amorphous In2O3 (a-In2O3), In atom (bonded to 5 O and 1 H; to 5 O without the defect; 2.08 Å from the defect) at interstitial H (charge -1; as H on metal; nearest metals In at 2.0 Å, In at 2.1 Å, In at 2.4 Å, In at 2.8 Å and In at 3.3 Å)
functional: r²SCAN
remark: such values missed their lab check, which had only other elements; a learned potential made the glass; usually not the lowest form at this charge
¹¹⁵In nuclear quadrupole coupling constant (C_Q): -147 MHz
asymmetry parameter of the nuclear quadrupole interaction: 0.60

α-Al2O3 (R-3c), Si on Al's site next to Zr on Al's site, charge -1, spin 1/2, about C1 symmetry, nucleus: Zr with 6 O at 2.10 to 2.23 Å, part of the defect and with the most spin
functional: HSE
remark: not checked against measurements; this charge is never the stable one
⁹¹Zr nuclear quadrupole coupling constant (NQCC): 28.9 MHz
nuclear quadrupole coupling asymmetry η: 0.65

Cl-terminated Si(100)-(2×1), one Cl per dimer atom, etch step Cl(g) → Cl (on its neighbour Si), with the surface's Si-Si parted (the first reaction of Cl• near the C-Si back bond of (*Si)2CCl2; once the site has reacted with 1 Cl2; C in place of the reacting Si atom), 1.18 nm² cell
functional: RPBE//r2SCAN+rVV10
remark: r2SCAN+rVV10 missed its lab check on barriers; a lower path may exist; another bond may react more easily; includes the strain of a crowded layer; its electronic state is in doubt; semilocal DFT tends to lower or remove radicals' barriers; the etchant has already bound at the start; the path was followed in a higher electronic state; the saddle may be that of another motion; without the halogen atom's spin-orbit coupling
transition-state energy relative to the separated reactants: 0.16 eV

GaN(0001), with three F for every four top Ga atoms, etch step *GaF + HCl(g) → *GaF-Cl + H (on 1 N), where Cl is shared with Ga (HCl splitting its H-Cl bond), at a site where one Ga atom starts bonded to F at 1.77, N at 1.95, N at 1.97, N at 1.97 Å, 1.05 nm² cell
functional: ωB97M-V//r2SCAN+rVV10
remark: not checked against measurements; other bonds change too; the polar slab has an unscreened field
E(product) − E(separated reactants): -0.98 eV

clean Mo(110) surface after addition of 7.2 S/nm², recoil ejection of MoS from the surface, kick along the outward normal to the group MoS as a whole with ligands that it shared with its neighbours, which has 10 Mo-Mo, 1 Mo-S and 3 S-Mo bonds to the surface and whose Mo lies 1.72 Å below the highest atom, 0.84 nm² cell at 0 K, one trajectory after a recoil of 11.58 eV
functional: r2SCAN molecular dynamics
largest substrate-atom displacement u_max at the instant the emitted MoS gets clear: 0.61 Å

bare WC(0001), ending in W, ordered monolayer of the phosphonic acid C10H6F17O3P (R-PO(OH)2 → RPO3H* + ½ H2, R = 1H,1H,2H,2H-perfluorodecyl), 2.73 molecules per nm², 1 per cell
functional: rev-vdW-DF2
remark: this kind of calculation missed its lab check
monolayer height, measured from the uncoated surface's highest atom to the molecules' highest atom with H omitted: 13.2 Å

α-AlF3(01-12) at its sixfold site, reaction Al(THF)* + THF(g) → Al(THF)2* at a top Al atom (originally bonded to 6 F), 1.92 nm² cell
functional: ωB97M-V//r2SCAN+rVV10
remark: not checked against measurements; a state may be metastable
reaction energy of the ligand's uptake: -0.22 eV

beta-Ga2O3, Li(Ga), charge -2, at a 6-fold site of Ga, Cs symmetry
functional: RPBE at r2SCAN's lattice
⟨d(Li–O)⟩ over 3 O neighbors of the defect Li: 2.000 Å